Computed values

crystal  symmetry  system  functional  remark  result
La2V2B3  C2/m  -  PET-OMat-S (machine-learned potential)  -  shear modulus (Hill average) 19.14 GPa; Young's modulus (Hill average) 53.34 GPa; Poisson's ratio (Hill average) 0.393; longitudinal speed of sound in a polycrystal 4.511 km/s; transverse speed of sound in a polycrystal 1.891 km/s; elastic Debye temperature 241.8 K
Ta2VO6  P42/mnm  +3% biaxial strain in the (001) plane, other dimensions held  DFT (PBEsol)  not the ground state  net moment 0.33 μB/atom